{"formula": "CSi₃", "sg": "Pmmn", "xc": "LDA+SOC", "remark": "doubtful: it includes the strain energy of another functional's geometry", "formation energy per atom [eV/atom]": 0.15}
{"formula": "Zr₃MgN", "sg": "Pmmm", "case": "-3.6% strain applied along the [100] axis", "xc": "HISS", "theoretical band gap Eg [eV]": 0.00}
{"formula": "Ti2CuGe", "sg": "P4/mmm", "case": "-0.5% biaxial strain in the (001) plane", "xc": "r2SCAN", "theoretical band gap Eg [eV]": 0.00}
{"formula": "In₆N₃PAs₂", "sg": "P31m", "case": "4 GPa", "xc": "PBEsol", "lowest zone-center optical phonon frequency (negative if imaginary) [cm^-1]": 43.30}
{"formula": "CuBaGe", "sg": "P-6m2", "xc": "LDA", "atomic volume [Å^3/atom]": 24.1}
{"formula": "Ga₃AlN₄", "sg": "Amm2", "xc": "PBEsol", "maximum zone-centre phonon frequency ω_max of the modelled cell [cm^-1]": 745.6, "energy relative to the composition-weighted average of GaN and AlN in their P42/mnm forms [meV/atom]": 5.071}
{"formula": "Zr3TiSi4", "sg": "Cm", "xc": "r2SCAN", "DOS near EF (about ±0.4 eV) [states/eV per atom]": 0.362, "maximum zone-centre phonon frequency ω_max of the modelled cell [cm^-1]": 431.8, "energy relative to the composition-weighted average of ZrSi and TiSi in their Cmcm forms [meV/atom]": 31.40}
{"formula": "RbCsS", "sg": "R-3m", "xc": "LDA", "theoretical lowest direct bandgap [eV]": 2.236}
{"formula": "Li2CaZnSb2", "sg": "P-4m2", "xc": "PBEsol", "formation energy per atom [eV/atom]": -0.51}
{"formula": "AlHfZn4", "sg": "P6/mmm", "xc": "r2SCAN", "DOS near EF (about ±0.2 eV) [states/eV per atom]": 0.235, "Drude plasma energy ħω_p averaged over directions [eV]": 5.107, "free-carrier plasma energy in the ab plane [eV]": 4.326, "c-axis Drude plasma frequency [eV]": 6.388, "mean ρ0 × λ over crystal directions [10⁻¹⁶ Ω m²]": 15.64, "product of resistivity and electron mean free path in the ab plane [10⁻¹⁶ Ω m²]": 20.16}
{"formula": "InYO2", "sg": "P63/mmc", "case": "on the lattice of InBiO2", "xc": "PBEsol", "remark": "without LO-TO splitting", "highest phonon wavenumber at q = 0 (without LO–TO splitting) [cm^-1]": 472}
{"formula": "Al₃BN₄", "sg": "P-43m", "case": "4.5 GPa", "xc": "HSE06+BSE", "refractive index n at 589 nm with electron-hole interaction": 2.213}